First-principles data

| crystal | system | theory | remark | result |
|---|---|---|---|---|
| a-InGaZnO4 | O atom (neighbours Ga at 1.90 Å (which has 4 O), In at 2.13 Å (5 O), In at 2.14 Å (5 O); 2.67 Å from the defect) at an O vacancy (charge 0; the missing O was bonded to 1 In, 1 Ga and 1 Zn; nearest metals In at 1.8 Å, Zn at 1.9 Å, Ga at 2.3 Å, In at 2.9 Å and In at 3.5 Å) | LAK with a full core hole on r2SCAN geometries | such values missed their lab check; a learned potential made the glass | ΔE_onset (O K-edge XAS, relative to the same atom without the defect) 0.17 eV; O K-edge absorption centroid shift relative to the same atom without the defect -0.06 eV |
| anatase TiO2 with 1 Ca for Ti and 2 Ta for Ti in 16 formula units | lowest arrangement found, stress-free, space group P1 | r2SCAN+rVV10 | not checked against measurements | O-projected weight of the valence band edge 0.97; proportion of the conduction band edge derived from titanium states 0.94 |